Simulation summary

When Tl2Cd(CO3)2 (R-3m, no. 166) is calculated with r2SCAN+rVV10 shifted to the HSE06 gap, the photon energy at which the direct absorption coefficient reaches 1 μm⁻¹ is 5.39 eV, the calculated E_onset − E_g is 0.89 eV, the photon energy at which the direct absorption coefficient reaches 10 μm⁻¹ is 5.43 eV, the direct absorption coefficient at 589 nm is 0.00 per μm and the ideal PCE at 0.5 μm absorber thickness (direct transitions only) is 0.0 %. We ran r2SCAN+U+rVV10 shifted to the HSE06 gap on FrCoCl3 (P6_3/mmc, no. 194) and found that its photon energy at which the direct absorption coefficient reaches 1 μm⁻¹ is 4.46 eV, its calculated E_onset − E_g is 0.11 eV, its photon energy at which the direct absorption coefficient reaches 10 μm⁻¹ is 5.24 eV, its direct absorption coefficient at 589 nm is 0.00 per μm and its ideal PCE at 0.5 μm absorber thickness (direct transitions only) is 0.0 %. We ran r2SCAN+rVV10 shifted to the HSE06 gap on Mg2SnCl6 (P-31m, no. 162) and found that its photon energy at which the direct absorption coefficient reaches 1 μm⁻¹ is 4.47 eV, its calculated E_onset − E_g is 0.04 eV, its photon energy at which the direct absorption coefficient reaches 10 μm⁻¹ is 4.58 eV, its direct absorption coefficient at 589 nm is 0.00 per μm and its ideal PCE at 0.5 μm absorber thickness (direct transitions only) is 0.0 %. We ran r2SCAN+rVV10 shifted to the HSE06 gap on CsGa3S5 (P2_1/c, no. 14) and found that its photon energy at which the direct absorption coefficient reaches 1 μm⁻¹ is 4.23 eV, its calculated E_onset − E_g is 0.21 eV, its photon energy at which the direct absorption coefficient reaches 10 μm⁻¹ is 4.50 eV, its direct absorption coefficient at 589 nm is 0.00 per μm and its ideal PCE at 0.5 μm absorber thickness (direct transitions only) is 0.0 %. When CaMg2MoN4 (Pmn2_1, no. 31) is calculated with r2SCAN shifted to the HSE06 gap, the photon energy at which the direct absorption coefficient reaches 1 μm⁻¹ is 4.29 eV, the calculated E_onset − E_g is 0.16 eV, the photon energy at which the direct absorption coefficient reaches 10 μm⁻¹ is 4.31 eV, the direct absorption coefficient at 589 nm is 0.00 per μm and the ideal PCE at 0.5 μm absorber thickness (direct transitions only) is 0.0 %. We ran r2SCAN shifted to the HSE06 gap + SOC on lithium monouranate (Li2UO4) (Pnma, no. 62) and found that its photon energy at which the direct absorption coefficient reaches 1 μm⁻¹ is 3.64 eV, its calculated E_onset − E_g is 0.08 eV, its photon energy at which the direct absorption coefficient reaches 10 μm⁻¹ is 4.47 eV, its direct absorption coefficient at 589 nm is 0.00 per μm and its ideal PCE at 0.5 μm absorber thickness (direct transitions only) is 0.7 %. When CsAlSi3O8 (P-1) is calculated with r2SCAN shifted to the HSE06 gap, the photon energy at which the direct absorption coefficient reaches 1 μm⁻¹ is 7.83 eV, the calculated E_onset − E_g is 0.97 eV, the photon energy at which the direct absorption coefficient reaches 10 μm⁻¹ is 8.81 eV, the direct absorption coefficient at 589 nm is 0.00 per μm and the ideal PCE at 0.5 μm absorber thickness (direct transitions only) is 0.0 %. We ran r2SCAN+U shifted to the HSE06 gap on NaSr3UO6 (R-3c, no. 167) and found that its photon energy at which the direct absorption coefficient reaches 1 μm⁻¹ is 5.71 eV, its calculated E_onset − E_g is 1.66 eV, its photon energy at which the direct absorption coefficient reaches 10 μm⁻¹ is 5.91 eV, its direct absorption coefficient at 589 nm is 0.00 per μm and its ideal PCE at 0.5 μm absorber thickness (direct transitions only) is 0.0 %.